Computed values

[vdW-DF-C09] HgZn5S6 (space group P3m1), neutral Hg-on-Zn antisite (site 4 of 5), 48-atom cell, from the pure elements (remark: doubtful: it includes the strain energy of another functional's geometry): defect formation enthalpy ΔHf = 1.3 eV
[PET-OMat-S (machine-learned potential)] Na6OTe2 (space group P-3m1), neutral vacant sodium site, 27-atom cell, from the pure elements: defect formation enthalpy ΔHf = 1.6 eV
[PET-OMat-S (machine-learned potential)] Co4NiSi5 (space group P4/m), neutral nickel-on-silicon antisite (8-fold site), 30-atom cell, from the pure elements: defect formation enthalpy ΔHf = -1.0 eV
[HSE06] LaCoZn (space group P31m), neutral vacant lanthanum site, 27-atom cell, from the pure elements (remark: doubtful: it includes the strain energy of another functional's geometry): defect formation enthalpy ΔHf = 3.3 eV